Calculated properties

Compound & Method & Result \\
\hline
vapor-phase conversion of AlH(CH$_3$)$_2$ and CH$_3$ into Al(CH$_3$)$_2$ and CH$_4$ by an abstraction mechanism & ωB97X-D3(BJ) & Hirshfeld charge of Al in the first product 0.37 e; length of the new carbon–hydrogen bond in the second reaction product 1.10 Å; Mayer bond order (MBO) of the newly formed C–H bond in the second product 1.00; Hirshfeld charge at the C center of the second product -0.17 e \\
vapor-phase conversion of AlF$_3$ and SiH$_3$ into AlF$_2$ and SiH$_3$F by an abstraction mechanism & ωB97X-D3(BJ) & Hirshfeld charge of Al in the first product 0.60 e; length of the new silicon–fluorine bond in the second reaction product 1.61 Å; Mayer bond order (MBO) of the newly formed Si–F bond in the second product 1.06; Hirshfeld charge at the Si center of the second product 0.43 e \\
vapor-phase conversion of Al(CH$_3$)$_2$Cl and CH$_3$ into Al(CH$_3$)$_2$ and CH$_3$Cl by an abstraction mechanism & ωB97X-D3(BJ) & Hirshfeld charge of Al in the first product 0.37 e; length of the new carbon–chlorine bond in the second reaction product 1.77 Å; Mayer bond order (MBO) of the newly formed C–Cl bond in the second product 0.97; Hirshfeld charge at the C center of the second product -0.08 e \\
gas-phase abstraction Al(CH3CH(CH3)O)(CH3)2 + OH → Al(CH3CH(CH2)O)(CH3)2 + H2O & ωB97X-D3(BJ) & Hirshfeld charge of Al in the first product 0.60 e; length of the new oxygen–hydrogen bond in the second reaction product 0.96 Å; Mayer bond order (MBO) of the newly formed O–H bond in the second product 1.00; Hirshfeld charge at the O center of the second product -0.33 e \\
the gas-phase abstraction AlH(CH3)2 + H → Al(CH3)2 + H2 & ωB97X-D3(BJ) & Hirshfeld charge of Al in the first product 0.37 e; length of the new H-H bond in the second product 0.76 Å; MBO(H–H) for the new bond in product 2 1.00 \\
vapor-phase conversion of Al(CH$_3$)$_2$Cl and CH$_3$ into Al(CH$_2$)(CH$_3$)Cl and CH$_4$ by an abstraction mechanism & ωB97X-D3(BJ) & Hirshfeld charge of Al in the first product 0.55 e; length of the new carbon–hydrogen bond in the second reaction product 1.10 Å; Mayer bond order (MBO) of the newly formed C–H bond in the second product 1.00; Hirshfeld charge at the C center of the second product -0.17 e \\
the gas-phase abstraction AlCl3 + SiH3 → AlCl2 + SiH3Cl & ωB97X-D3(BJ) & Hirshfeld charge of Al in the first product 0.41 e; length of the new silicon–chlorine bond in the second reaction product 2.05 Å; Mayer bond order (MBO) of the newly formed Si–Cl bond in the second product 1.13; Hirshfeld charge at the Si center of the second product 0.34 e \\
vapor-phase conversion of AlF$_3$ and SiCl$_3$ into AlF$_2$ and SiCl$_3$F by an abstraction mechanism & ωB97X-D3(BJ) & Hirshfeld charge of Al in the first product 0.60 e; length of the new silicon–fluorine bond in the second reaction product 1.58 Å; Mayer bond order (MBO) of the newly formed Si–F bond in the second product 1.18; Hirshfeld charge at the Si center of the second product 0.42 e \\